freestanding (101)-oriented tetragonal ZrO₂ (P42/nmc) thin film with a thickness of 5 cation layers, indexed in a 3.6 × 3.6 × 5.2 Å basis, double-sided replacement of oxygen with NH, 2 per side per 45 Å² cell by one-shot HSE06 on r2SCAN+rVV10 orbitals and geometries (remark: not checked against measurements; sensitive to the arrangement of H) => change in ionisation energy from the bare film (from the bulk band edge, mean of both faces) -0.90 eV
freestanding (111)-oriented nonpolar Pbcn HfO₂ thin film with a thickness of 5 cation layers, 1 adsorbed HF per face per 48 Å² surface unit cell, indices based on a 4.9 × 5.7 × 5.2 Å unit cell by one-shot HSE06 on r2SCAN+rVV10 orbitals and geometries (remark: not checked against measurements; sensitive to the arrangement of H) => change in ionisation energy from the bare film (from the bulk band edge, mean of both faces) 0.18 eV
free-standing (100) slab of polar orthorhombic (Pca21) Hf₀.₅Zr₀.₅O₂ with 6 cation layers, polar axis along c, alternating Hf and Zr planes, 1 H₂O adsorbed per 26 Å² surface cell on each side by one-shot HSE06 on r2SCAN+rVV10 orbitals and geometries (remark: not checked against measurements; sensitive to the arrangement of H) => change in ionisation energy from the bare film (from the bulk band edge, mean of both faces) -0.70 eV